DFT results

When tetragonal Bi$_2$O$_2$Te in I4/mmm, #139 is calculated with TM, the volume is 20 Å³/atom.